Task: estimate the PBE+D3(BJ) result for HgZnAsI in P3m1 (on the lattice of CdZnAsI).
Answer: calculated E_g 0.00 eV

Q: What does HSE06@PBE give for ordered Mg0.5Zn0.5H2O2 in P2/m?
A: The calculated E_g is 5.06 eV.